LaAc3Fe4O12 [Im-3m]; r2SCAN linear response, Monte Carlo; Néel temperature by linear response 782 K
quadruple perovskite TmCu3Fe4O12 [Im-3]; r2SCAN linear response, Monte Carlo; Néel temperature by linear response 617 K
tetragonal As1 Cr1 Yb1 [P4/nmm, #129]; r2SCAN linear response, Monte Carlo; Néel temperature by linear response 1035 K
SrMnIrO6 [P-31c], transition: Néel; r2SCAN linear response, Monte Carlo; Néel temperature by linear response 202 K
MnI2 [P42/nmc], transition: Néel; r2SCAN linear response, Monte Carlo; Néel temperature by linear response 101 K [measured: MnI2 (P-3m1): Néel temperature 3.4 K (neutron scattering)]
tetragonal Co2 Fe3 K5 O10 [I$\bar{4}$2d, #122]; r2SCAN linear response, Monte Carlo; Néel temperature by linear response 887 K
tetragonal Cu1 Mn1 P1 [P4/nmm, #129]; r2SCAN linear response, Monte Carlo; Néel temperature by linear response 936 K
rhombohedral F6 K1 Pd2 [R$\bar{3}$, #148], transition: Néel; r2SCAN linear response, Monte Carlo; Néel temperature by linear response 485 K
monoclinic Co2 S1 Se3 Sn1 [Cm, #8], transition: Néel; r2SCAN linear response, Monte Carlo; Néel temperature by linear response 326 K
O3-NaTiO$_2$; r2SCAN linear response, Monte Carlo; Néel temperature by linear response 236 K
tetragonal Co1 F6 K2 Pd1 [P4/mmm, #123]; r2SCAN linear response, Monte Carlo; Néel temperature by linear response 556 K
chalcopyrite AgFeSe$_2$ [I$\bar{4}$2d, #122], transition: Néel; r2SCAN linear response, Monte Carlo; Néel temperature by linear response 731 K
tetragonal Ba1 Ni1 Se2 [P4/nmm, #129], transition: Néel; r2SCAN linear response, Monte Carlo; Néel temperature by linear response 116 K
Ac2Cu2O5 [Pbam]; r2SCAN linear response, Monte Carlo; Néel temperature by linear response 233 K
tetragonal Fe2 Se4 Sr1 [I4/m, #87], transition: Néel; r2SCAN linear response, Monte Carlo; Néel temperature by linear response 551 K
tetragonal F6 Ni1 Pd1 Rb2 [P4/mmm, #123]; r2SCAN linear response, Monte Carlo; Néel temperature by linear response 506 K